According to PBEsol, Ir₄MnNd₂As₃ (space group P4̄m2) (remark: doubtful) has an electronic density of states near the Fermi level (within about 0.2 eV) of 1.435 states/eV per atom, an electron spin polarization in an energy window around E_F of 61.39 % and a largest atomic spin magnetic moment of 3.167 Bohr magnetons. According to PBEsol, Fe₂LaSrO₅ (space group P4/mmm) has a bulk modulus B of 129 GPa. According to PBEsol, Al₂CuIr₄Mn (space group P4/mmm) has a mean atomic volume of 13.2 Å³ per atom. At the r2SCAN+rVV10 level, beta-SnWO₄ shows a hole effective mass (harmonic mean over directions) of 4.505 m0. At the WC level, Rb2AuNiF6 (space group Fm-3m) shows a total magnetic moment per atom of 0.10 μ_B/atom. According to r2SCAN, Si4CSn3 (space group R3m) (at 1 GPa) has a mean atomic volume of 22.7 Å³ per atom. At the PBEsol level, MgCd2O3 (space group P3m1) shows a bulk modulus B of 107 GPa. According to GAM, FeY₈Sb₃Te₄ (space group R3̄m) (remark: doubtful: it includes the strain energy of another functional's geometry) has an E_form of -0.49 eV per atom. According to HSE06, AuAgCs₈Br₆ (space group Immm) has a theoretical band-gap energy of 2.77 eV. According to r2SCAN, CrCsSO₆ (space group P312) has a mean atomic volume of 14.6 Å³ per atom. At the LDA level, Al₂HgNi₃ (space group P4/mmm) shows an electronic density of states near the Fermi level (within about 0.2 eV) of 0.458 states/eV per atom. At the rev-vdW-DF2 level, CS₂ (space group Pa3̄) (+1.6% isotropic strain within the (001) plane) shows an E_strain of 0.230 meV per atom and a ⟨σ_∥⟩ (tension positive) of 0.160 GPa. According to HSEsol, C10H2F4O2Se (space group P-1) has a CBM effective mass of 1.05 m0. At the PET-MAD-S 1.6 (machine-learned potential) level, Ba6MgAu (space group I4/mmm) shows a mean atomic volume of 49.1 Å³ per atom. According to HSE06, Cu₃Lu₃SeS₅ (space group P31m) (+1.5% [11̄00]/[112̄0] shear strain) (remark: doubtful) has a CBM effective mass of 0.74 m0. At the r2SCAN level, GaNb₂C (space group R3̄m) shows an electronic density of states near the Fermi level (within about 0.2 eV) of 0.432 states/eV per atom, a mean carrier speed at the Fermi energy of 5.007 10⁵ m/s, a VRH shear modulus G of 78.25 GPa, a Young's modulus E in the Hill approximation of 204.5 GPa, an elastic stiffness c11 of 317.9 GPa and an elastic stiffness c12 of 96.25 GPa.